Computed values

LiAg2 [Fd-3m], -1% biaxial strain in the (001) plane
functional: PBE
density: 6.268 g/cm3
mean nearest-neighbour distance: 2.892 angstrom
min. Li–1NN distance: 3.211 angstrom
largest Li–ligand distance in the first coordination shell: 3.372 angstrom
strain along the (001) plane normal: 1.229 %

C2SiZr [P63mc], -3% equibiaxial strain in (10-10), other strain components zero
functional: PBE
remark: doubtful: the k-points may have missed a band edge, or a crossing of bands
theoretical band gap: 0.66 eV

O6RuSr2Zr [C2/m], -0.75% [100] uniaxial strain
functional: PBE
cell volume per atom: 13.3 Å3/atom

L10 PtPd [P4/mmm]
functional: rVV10
average DOS within approximately ±0.2 eV of the Fermi level: 1.981 states/eV per atom